Calculated properties

PBE run on Fe4N in P-43m finished: spin polarisation near the Fermi level = -45.25 %, largest spin moment on one atom = 2.009 μB; vs observed: Fe4N (Pm-3m): ordered moment 2 μB (for Fe, face-centre site)
RPBE run on InGa2As3 in I-4m2, +0.8% biaxial strain in the (001) plane finished: lowest optical phonon at the zone centre (negative if imaginary) = 58.19 cm⁻¹